Calculated properties

Ca_Ga–V_N in gallium nitride (charge 0) was studied in r²SCAN (remark: such values missed their lab check, which had only other elements), where its mean Ga 2p BE shift vs. defect-free bulk in the initial-state approximation (2 atoms 2.4 Å from the defect centre, lower-valued of 2 groups at this distance) equals 0.61 eV, its initial-state Ga 2p core-level shift (CLS, binding-energy scale) from pristine bulk for one atom in the shell 2.4 Å from the defect center, higher in value of the shell's 2 site classes equals 0.68 eV and its initial-state Ga 2p core-level binding-energy shift relative to the perfect crystal, averaged over 2 atoms 3.4 Å from the defect center equals -0.13 eV.